Calculated properties

Compound; Symmetry; Method; Remark; Result
Li2Cr3Ni9P7; P-6; DFT (PBEsol); the magnetic order is undecided; "maximum magnetic moment on an individual atom 0.81 μ_B; magnetic polarization J 0.00 T; abs(P(EF)) 3 %; energy gain of the FM state over the most stable alternative spin configuration -1 meV per magnetic atom"
Cs2BeCrCl6; P21/m, monoclinic; r2SCAN+rVV10; -; "maximum magnetic moment on an individual atom 3.41 μ_B; magnetic polarization J 0.00 T; energy gain of the FM state over the most stable alternative spin configuration -16 meV per magnetic atom"
Mn6GaGe; I-4m2, tetragonal; r2SCAN meta-GGA; -; "maximum magnetic moment on an individual atom 3.53 μ_B; magnetic polarization J 0.00 T; abs(P(EF)) 0.0 %; energy gain of the FM state over the most stable alternative spin configuration -107 meV per magnetic atom"
IrVO4; P-421m, tetragonal; r2SCAN+rVV10; -; "maximum magnetic moment on an individual atom 0.41 μ_B; magnetic polarization J 0.00 T; abs(P(EF)) 96 %; energy gain of the FM state over the most stable alternative spin configuration -33 meV per magnetic atom"